Compound & Space group & System & Functional & Quadrupole coupling eQVzz/h of ²⁷Al [MHz] & Net spin on the atom (in its Voronoi cell) [electrons] \\
\hline
wurtzite AlN & P63mc & Hf on Al's site next to S on N's site, charge 0, spin 1, about C3v symmetry, nucleus: Al with 4 N at 1.89 to 1.93 Å, 4.39 Å from the atom with the most spin & PBEsol on HSE06 geometries & 4.34 & 0.012 \\
α-aluminum(III) oxide & R$\bar{3}$c, no. 167 & $\mathrm{Mn_{Al}}$ defect, charge -1, spin 5/2, about C3 symmetry, nucleus: Al with 6 O at 1.90 to 1.93 Å, 2.76 Å from the atom with the most spin & DD-PBE0 on HSE06 geometries & 1.25 & -0.001 \\